Calculated properties

the gas-phase dissociation SnMe3I⁻ → SnMe2I + CH3⁻ was studied in ωB97M-V//ωB97X-D3(BJ) (remark: not checked against measurements), where its dissociation energy at 0 K equals 3.38 eV.
the gas-phase dissociation Si(OMe)(OEt)⁺ → Si(OMe)⁺ + OEt was studied in ωB97M-V//ωB97X-D3(BJ) (remark: not checked against measurements; a structure keeps a stray imaginary mode), where its dissociation energy at 0 K equals 2.32 eV.
the gas-phase dissociation ZnCl2(NHMe2)⁺ (in loosely held pieces) → ZnCl2 + HNMe2⁺ was studied in ωB97M-V//ωB97X-D3(BJ) (remark: not checked against measurements), where its dissociation energy at 0 K equals 0.35 eV.
the gas-phase dissociation ZnEt(OSiMe3)⁻ → Zn(OSiMe3)⁻ + C2H5 was studied in ωB97M-V//ωB97X-D3(BJ) (remark: not checked against measurements; the ion is at best metastable), where its dissociation energy at 0 K equals 1.03 eV.
Within ωB97M-V//ωB97X-D3(BJ), the gas-phase dissociation AlMe(dmae)⁻ → AlMe + dmae⁻ (dmae: 2-dimethylaminoethoxo) (remark: not checked against measurements) is found to have a dissociation energy at 0 K of 2.60 eV.
Within ωB97M-V//ωB97X-D3(BJ), the gas-phase dissociation SiHI⁻ → SiH + I⁻ (remark: not checked against measurements) is found to have a dissociation energy at 0 K of 1.46 eV.
Within ωB97M-V//ωB97X-D3(BJ), the gas-phase dissociation Se(SiMe3)F⁺ → SeF⁺ + SiMe3 (remark: not checked against measurements) is found to have a dissociation energy at 0 K of 4.73 eV.
the gas-phase dissociation La(OMe)2⁻ → La(OMe)⁻ + OCH3 was studied in ωB97M-V//ωB97X-D3(BJ) (remark: not checked against measurements), where its dissociation energy at 0 K equals 4.84 eV.
the gas-phase dissociation MoO2MeCl⁻ → Mo(O)MeCl⁻ + O was studied in ωB97M-V//ωB97X-D3(BJ) (remark: not checked against measurements; unsure, as CCSD(T) disagrees), where its dissociation energy at 0 K equals 6.80 eV.
Within ωB97M-V//ωB97X-D3(BJ), the gas-phase dissociation GeCp(OH)⁻ (rearranged) → GeCp + OH⁻ (remark: not checked against measurements) is found to have a dissociation energy at 0 K of 2.90 eV.
Within ωB97M-V//ωB97X-D3(BJ), the gas-phase dissociation Ir(OAc)2⁺ → Ir(OAc) + OAc⁺ (rearranged) (remark: not checked against measurements; a ground state's spin is unsure) is found to have a dissociation energy at 0 K of 4.75 eV.
Within ωB97M-V//ωB97X-D3(BJ), the gas-phase dissociation guan⁺ (rearranged) → (CH3)2NC(N)NCH(CH3)2⁺ (rearranged) + iPr (parent molecule: the neutral radical of the N,N'-diisopropyl-2-dimethylamidoguanidinato ligand) (remark: not checked against measurements) is found to have a dissociation energy at 0 K of 2.61 eV.
Within ωB97M-V//ωB97X-D3(BJ), the gas-phase dissociation SnMe2(OMe)⁻ → SnMe2⁻ + OCH3 (remark: not checked against measurements) is found to have a dissociation energy at 0 K of 3.43 eV.
Within ωB97M-V//ωB97X-D3(BJ), GaH2F⁻(g) → GaHF⁻(g) + H(g) (remark: not checked against measurements) is found to have a dissociation energy at 0 K of 2.03 eV.
the gas-phase dissociation FeCpEt(CO)⁺ → FeCp(CO)⁺ + C2H5 was studied in ωB97M-V//ωB97X-D3(BJ) (remark: not checked against measurements; a ground state's spin is unsure), where its dissociation energy at 0 K equals 1.96 eV.
the gas-phase dissociation LaCl3(NHMe2)⁺ (in loosely held pieces) → LaCl2(NHMe2)⁺ + Cl was studied in ωB97M-V//ωB97X-D3(BJ) (remark: not checked against measurements), where its dissociation energy at 0 K equals 1.83 eV.
the gas-phase dissociation ZrCl3(OiPr)⁻ → ZrCl3 + OiPr⁻ was studied in ωB97M-V//ωB97X-D3(BJ) (remark: not checked against measurements), where its dissociation energy at 0 K equals 4.36 eV.
Within ωB97M-V//ωB97X-D3(BJ), the gas-phase dissociation TeCl(NCO)⁻ → TeCl + NCO⁻ (remark: not checked against measurements) is found to have a dissociation energy at 0 K of 1.61 eV.
the gas-phase dissociation La(tBu)Cl2⁺ (rearranged) → LaCl2 + tBu⁺ was studied in ωB97M-V//ωB97X-D3(BJ) (remark: not checked against measurements), where its dissociation energy at 0 K equals 2.26 eV.
the gas-phase dissociation C2F5Br⁻ → CF2Br⁻ + CF3 (parent molecule: bromopentafluoroethane) was studied in ωB97M-V//ωB97X-D3(BJ) (remark: not checked against measurements), where its dissociation energy at 0 K equals 2.67 eV.
Within ωB97M-V//ωB97X-D3(BJ), the gas-phase dissociation TiCl(OH)⁻ → Ti(OH) + Cl⁻ (remark: not checked against measurements; a ground state's spin is unsure) is found to have a dissociation energy at 0 K of 2.53 eV.
the gas-phase dissociation TaF5(OH2)⁻ → TaF4(OH2) + F⁻ was studied in ωB97M-V//ωB97X-D3(BJ) (remark: not checked against measurements), where its dissociation energy at 0 K equals 3.61 eV.
the gas-phase dissociation Te(SiMe3)2⁻ → Te(SiMe3) + SiMe3⁻ was studied in ωB97M-V//ωB97X-D3(BJ) (remark: not checked against measurements; the ion is at best metastable), where its dissociation energy at 0 K equals 1.65 eV.
Within ωB97M-V//ωB97X-D3(BJ), ZrOBr⁻(g) → ZrO⁻(g) + Br(g) (remark: not checked against measurements; spin-contaminated) is found to have a dissociation energy at 0 K of 4.55 eV.